Calculated properties

With SevenNet-0 (machine-learned potential), we obtain for HfTaNbC₃ [#44] (-1% uniaxial strain along [100]) a lowest zone-center optical phonon frequency (negative if imaginary) of 84.58 cm^-1.
Calculations on ZnAlBO4 [I-4] with DFT (PBEsol) (remark: doubtful) yield a harmonic mean of the directional hole effective masses of 6.689 m_e.
Calculations on Na₂LaSbTe₄ [#10] with MS-B86bl yield a harmonic mean of the directional hole effective masses of 0.360 m_e.
Calculations on CaSO₄ (anhydrous calcium sulfate) [#141] with r2SCAN meta-GGA yield a unit-cell edge length a of 6.988 Å, a c-axis lattice parameter of 6.074 Å, a theoretical density of 3.048 g/cm^3 and a nearest-neighbor distance averaged over all atoms of 1.630 Å. As measured, CaSO4 (CaSO4 II (anhydrite), Cmcm) has a density of 2.96 g/cm³.
With SevenNet-l3i5 (machine-learned potential), we obtain for MgSnCl₆ [#148] a lowest zone-center optical phonon frequency (negative if imaginary) of 84.89 cm^-1.
Calculations on Ca₂SeH₂ [#139] with DFT-LDA yield a volume per atom of 15.7 A^3/atom.
With DFT (PBEsol), we obtain for Ag₂MnPbSe₄ [#121] (remark: doubtful: it relaxed to a cell whose proportions differ from the given one's by over 8%) a bulk modulus B0 of 53 GPa.
Calculations on Cu₄Sn₂S₂TeSe₃ [#1] with r2SCAN meta-GGA (remark: doubtful: the gap is so narrow that the bands may be crossed or inverted) yield a computed VBM–CBM gap of 0.03 eV.
Calculations on Ba₂AgAu₄Bi₃ [#115] with PBEsol+D3(BJ) yield a mean density of states in a window of roughly ±0.2 eV centred on EF of 0.288 states/eV per atom.
Calculations on Rh₃AsP [#24] with HSE06 hybrid DFT yield a computed VBM–CBM gap of 0.00 eV.
Calculations on ScGeS [#129] with PET-MAD-S 1.6 (machine-learned potential) yield a lowest zone-center optical phonon frequency (negative if imaginary) of 66.70 cm^-1.
Calculations on CaSe (calcium monoselenide) [#216] with DFT (PBEsol) yield a volume per atom of 34.4 A^3/atom.
Calculations on LaPdIn₃ [#107] with DFT (PBEsol) yield a bulk modulus B0 of 75 GPa.
With r²SCAN+SOC, we obtain for Li₂ZnThTe₄ [#10] a formation energy from the elements of -1.00 eV/atom.
With r2SCAN meta-GGA, we obtain for HgCd₄STe₄ [#160] (+1.6% biaxial strain in the (0001) plane) a volume per atom of 33.8 A^3/atom.
With DFT-LDA, we obtain for GeSe₂ (germanium(IV) selenide) [#92] a volume per atom of 25.0 A^3/atom.
Calculations on NiCu₂Al [#216] (on the lattice of PtCu2Al) with DFT (PBEsol) yield a mean density of states in a window of roughly ±0.2 eV centred on EF of 0.437 states/eV per atom, an average Fermi velocity of 7.677 10⁵ m/s and a largest local magnetic moment (spin contribution) of 0.000 μB.
Calculations on ordered Zr₀.₅Ti₀.₅C [#59] with HSE06 hybrid DFT yield a lowest zone-center optical phonon frequency (negative if imaginary) of 195.2 cm^-1.
Calculations on ScRu₂P₂ [#139] with HSE06 hybrid DFT yield a lowest zone-center optical phonon frequency (negative if imaginary) of 83.95 cm^-1.
With r2SCAN meta-GGA, we obtain for Mg₂Pt₄Zn₂B [#139] a theoretical density of 12.35 g/cm^3, a nearest-neighbor distance averaged over all atoms of 2.267 Å, a unit-cell edge length a of 5.755 Å, a c-axis lattice parameter of 7.880 Å and a d_avg (Zn site to first-shell neighbours) of 2.220 Å.
Calculations on Tl₂HSBr [#11] (+2% uniaxial strain along [100]) with r2SCAN meta-GGA (remark: without LO-TO splitting) yield an ω_max(Γ) of 2623 cm^-1.
With DFT-LDA, we obtain for Zr₂Al [#140] (+4.5% uniaxial strain along [100], other dimensions held) a mean density of states in a window of roughly ±0.2 eV centred on EF of 1.266 states/eV per atom.
With MACE-MPA-0 (machine-learned potential), we obtain for ZrRuIr6 [P4/mmm] a volume per atom of 15.1 A^3/atom.
Calculations on MgHg₂ZnTe₄ [#156] with HSE06 hybrid DFT yield a unit-cell edge length a of 4.544 Å, a c-axis lattice parameter of 14.94 Å, a theoretical density of 6.226 g/cm^3, a nearest-neighbor distance averaged over all atoms of 2.767 Å, a smallest first-neighbour distance of tellurium of 2.675 Å and a maximum distance from Te to its first-shell neighbors of 2.836 Å.
With PET-MAD-S 1.6 (machine-learned potential), we obtain for ordered Ta₂W₀.₅Mo₀.₅ [#123] an arithmetic mean of the Voigt and Reuss shear moduli of 67.33 GPa, an aggregate Young's modulus Y (VRH) of 177.8 GPa, a C11 of 248.4 GPa, a C12 of 124.3 GPa, a C13 of 125.9 GPa and a C33 of 233.4 GPa.
With r2SCAN meta-GGA, we obtain for Sr₆PbO₈ [#225] a me* of 0.41 m_e.
Calculations on CaPt₃P [#99] with DFT (PBEsol) yield a formation energy from the elements of -0.89 eV/atom.
Calculations on MgZn₄S₂Se₃ [#160] with HSE06 hybrid DFT (remark: without LO-TO splitting) yield an ω_max(Γ) of 355 cm^-1.
With r2SCAN meta-GGA, we obtain for D022 NbAl3 [I4/mmm] (-1% uniaxial strain along [100]) a volume per atom of 15.7 A^3/atom.
Calculations on Mg5ZnSe6 [Cm] with r²SCAN+D3(BJ) yield a volume per atom of 25.3 A^3/atom.
Calculations on Mg₄IrAuSn₂ [#187] with DFT (PBEsol) yield a volume per atom of 19.8 A^3/atom.
Calculations on ordered AlAs₀.₂₅P₀.₇₅ [#156] with DFT (PBEsol) yield a lowest zone-center optical phonon frequency (negative if imaginary) of 65.62 cm^-1, a lattice thermal conductivity (κxx + κyy + κzz)/3 at room temperature of 41.82 W/(m K), a lattice thermal conductivity perpendicular to the c axis at room temperature of 49.59 W/(m K), a lattice thermal conductivity in the c direction at room temperature of 26.27 W/(m K) and an isotopically pure lattice thermal conductivity κ_pure at room temperature, averaged over x, y and z of 41.82 W/(m K).